First-principles data

Formula	Case	Method	Remark	Zero-point correction to the activation barrier (from the adsorbed state) [eV]	Zero-point correction to the transition-state energy (relative to the separated reactants) [eV]
Si(100)-(2×1), with one H on each dimer atom	reaction Si-H* + SiH2(NEt2)2 → Si-SiH2(NEt2)* + HNEt2 (ligand exchange on a hydrogen-ended surface), 1.18 nm² cell	r²SCAN+rVV10	crowded by its periodic images; the saddle covers only part of the step; the saddle may be that of another motion	0.11	0.11